We ran r2SCAN meta-GGA on polar orthorhombic (Pca21) HfO2 with Sc on 9.38% of the cation sites and V on 9.38% of the cation sites (stress-free, one quasi-random Hf26Sc3V3O64 cell, single domain, axis 1 the long one and 3 along the polarization as counted from fluorite) (remark: not checked against measurements) and found that its e31 is -1.69 C m⁻², its e32 is -0.91 C m⁻², its e15 is -0.43 C m⁻² and its e24 is 0.40 C m⁻².
When vacancy-compensated Ho-doped Pca2₁ Hf<sub>0.5</sub>Zr<sub>0.5</sub>O<sub>2</sub>, Ho on 12.5% of cation sites and vacancies on 3.12% of O sites (fully relaxed (zero stress), one Hf<sub>14</sub>Zr<sub>14</sub>Ho<sub>4</sub>O<sub>62</sub> SQS realization, single ferroelectric domain, Voigt axes 1 ∥ long lattice vector and 3 ∥ P counted from fluorite) is calculated with r²SCAN+rVV10 (remark: not checked against measurements), the e31 is 0.03 C m⁻², the e32 is -1.14 C m⁻², the e15 is 0.23 C m⁻² and the e24 is 0.75 C m⁻².
We ran r²SCAN+rVV10 on vacancy-compensated Sc-doped Pca2₁ Hf<sub>0.25</sub>Zr<sub>0.75</sub>O<sub>2</sub>, Sc on 12.5% of cation sites and vacancies on 3.12% of O sites (fully relaxed (zero stress), one Zr<sub>21</sub>Hf<sub>7</sub>Sc<sub>4</sub>O<sub>62</sub> SQS realization, single ferroelectric domain, Voigt axes 1 ∥ long lattice vector and 3 ∥ P counted from fluorite) (remark: not checked against measurements) and found that its e31 is 1.51 C m⁻², its e32 is -1.65 C m⁻², its e15 is 0.12 C m⁻² and its e24 is 0.86 C m⁻².